DFT results

* BiSbTe3 (R3m): r2SCAN+rVV10 electron effective mass 0.12 electron masses
* Ga4Ta3NbO16 (I-42m): GGA-PBEsol electron effective mass 0.56 electron masses
* SnGe$_{2}$SiO$_{8}$ (P$\bar{1}$): GGA-PBEsol electron effective mass 0.26 electron masses
* CsSrBr$_{2}$Cl (Pm): GGA-PBEsol electron effective mass 0.37 electron masses